## InO₆PdTa (P4₂nm, No. 102)
r²SCAN results
mean Pd Bader volume: 11.0 Å³
mean In Bader volume: 11.3 Å³
mean Ta Bader volume: 9.1 Å³
mean O Bader volume: 12.4 Å³

## Al₂InPd₃Y₃ (Amm2, No. 38)
r²SCAN results
mean Y Bader volume: 15.7 Å³
mean Pd Bader volume: 28.1 Å³
mean In Bader volume: 24.0 Å³
mean Al Bader volume: 14.7 Å³

## CF₅La₃ (C2/c, No. 15)
r²SCAN results
mean La Bader volume: 20.0 Å³
mean C Bader volume: 21.2 Å³
mean F Bader volume: 14.6 Å³

## AlGaGeMg (R3m, No. 160)
r²SCAN results
mean Mg Bader volume: 7.4 Å³
mean Ga Bader volume: 29.9 Å³
mean Al Bader volume: 10.9 Å³
mean Ge Bader volume: 33.8 Å³

## Ce₃GeK₃S₈ (R-3m, No. 166)
r²SCAN+rVV10 results
mean K Bader volume: 21.7 Å³
mean Ce Bader volume: 19.2 Å³
mean Ge Bader volume: 17.2 Å³
mean S Bader volume: 33.8 Å³

## KLi2SbS4 (I-42m)
r²SCAN results
mean K Bader volume: 20.4 Å³
mean Li Bader volume: 4.2 Å³
mean Sb Bader volume: 18.2 Å³
mean S Bader volume: 36.3 Å³

## Rb3CuS2 (R-3c)
r²SCAN+rVV10 results
mean Rb Bader volume: 30.9 Å³
mean Cu Bader volume: 25.0 Å³
mean S Bader volume: 40.2 Å³

## FrCdCmSe₃ (Cmcm, No. 63)
r²SCAN+rVV10 results
mean Fr Bader volume: 42.7 Å³
mean Cd Bader volume: 20.1 Å³
mean Bader volume per curium atom: 20.6 Å³
mean Se Bader volume: 37.5 Å³

## Pd5CuZn4 (P4/mmm)
r²SCAN results
mean Pd Bader volume: 16.4 Å³
mean Cu Bader volume: 11.2 Å³
mean Zn Bader volume: 11.0 Å³

## Ca2Pd7Al12 (P-6)
r²SCAN results
mean Ca Bader volume: 14.0 Å³
mean Pd Bader volume: 30.1 Å³
mean Al Bader volume: 9.6 Å³

## Ca3LaIn4 (P4/mmm)
r²SCAN results
mean Ca Bader volume: 15.5 Å³
mean La Bader volume: 26.6 Å³
mean In Bader volume: 39.6 Å³

## AlAuCu₂Zn (P2₁/m, No. 11)
r²SCAN results
mean Cu Bader volume: 13.7 Å³
mean Au Bader volume: 25.7 Å³
mean Zn Bader volume: 13.9 Å³
mean Al Bader volume: 8.1 Å³

## AgCu₂La (R-3m, No. 166)
r²SCAN results
mean La Bader volume: 23.6 Å³
mean Cu Bader volume: 17.8 Å³
mean Ag Bader volume: 21.7 Å³

## Ga₈Y₂Zn (P4/mmm, No. 123)
r²SCAN results
mean Y Bader volume: 15.4 Å³
mean Zn Bader volume: 14.4 Å³
mean Ga Bader volume: 20.5 Å³

## ClInO₃Se (Pbca, No. 61)
r²SCAN+rVV10 results
mean In Bader volume: 12.2 Å³
mean Se Bader volume: 14.7 Å³
mean Cl Bader volume: 30.1 Å³
mean O Bader volume: 14.3 Å³

## Bi₂CoRhTi₂ (Pm, No. 6)
r²SCAN results
mean Ti Bader volume: 11.6 Å³
mean Co Bader volume: 16.5 Å³
mean Rh Bader volume: 21.9 Å³
mean Bi Bader volume: 26.3 Å³